{"compound": "BaZnAlSi2", "space_group": "I-4m2", "method": "HSE", "remark": "doubtful: it includes the strain energy of another functional's geometry", "E_f [eV/atom]": -0.27}
{"compound": "BaCdTiSe4", "space_group": "P21/m", "method": "r²SCAN", "E_f [eV/atom]": -1.37}